DFT results

Al on Zr's site next to N on O's site in monoclinic ZrO2 (P21/c) (charge +1, spin 1/2, on the O site with 3 Zr at a mean 2.09 Å, about C1 symmetry, nucleus: Zr with 7 O at 2.01 to 2.37 Å, 2.97 Å from the atom with the most spin) was studied in hybrid DFT (HSE06) (remark: this charge is never the stable one; the isotropic part lacks core polarization), where its anisotropic component (A∥ − A_iso)/2 of the ⁹¹Zr hyperfine tensor equals -1.70 MHz.